Calculations on an ordered alloy with Ga on 1 of 6 Al sites in AlN [P63mc] (wurtzite structure, neutral Al5GaN6 cell of symmetry P31m, in shear on (10-10) along [-12-10], other stresses relaxed) with RPBE yield a true shear stress at a shear strain of 1.4% of 1.66 GPa, a true shear stress at a shear strain of 3.5% of 4.10 GPa, a true shear stress at a shear strain of 7% of 7.98 GPa, a true shear stress at a shear strain of 10.5% of 11.4 GPa, a true shear stress at a shear strain of 14% of 14.4 GPa and a true shear stress at a shear strain of 17.5% of 16.6 GPa.

Calculations on an ordered alloy formed by replacing 1 out of every 16 Si atoms with Al in Si [Fd3̄m] (neutral Si15Al cell of symmetry F-43m, in shear on (111) along [11-2], other stresses relaxed) with r²SCAN yield a true shear stress at a shear strain of 21% of 7.24 GPa, a true shear stress at a shear strain of 24.5% of 7.63 GPa, a true shear stress at a shear strain of 28% of 7.96 GPa, a true shear stress at a shear strain of 31.5% of 8.21 GPa, a true shear stress at a shear strain of 35% of 8.19 GPa and a true shear stress at a shear strain of 38.5% of 8.11 GPa.

Calculations on the gallium nitride GaN [P6₃mc] (wurtzite structure, under a constant hydrostatic pressure of 4 GPa, in shear on (0001) along [1-100], other stresses relaxed, stress and strain counted from the hydrostatic state) with PBEsol yield a true shear stress at a shear strain of 21% of 15.9 GPa, a true shear stress at a shear strain of 24.5% of 17.5 GPa, a true shear stress at a shear strain of 28% of 18.6 GPa, a true shear stress at a shear strain of 31.5% of 19.3 GPa and a true shear stress at a shear strain of 35% of 19.3 GPa.